* trigonal PbRuTeO6 in P312, #149, at 10 GPa: LAK theoretical band gap 0.42 eV